DFT results

1. isolated slab with 8 metal-atom layers built from bulk P21/c Hf0.5Zr0.5O2 in the (110) orientation, ordering: alternating Hf/Zr planes, surface substitution: O → 2 Cl, substitutions per face per cell: 1, cell area: 38 Å²: r²SCAN+rVV10 (remark: not checked against measurements) average Bader charge per cation in cation layer 7 from the higher-E_vac surface 2.65 e, average Bader charge per cation in cation layer 8 from the higher-E_vac surface 2.59 e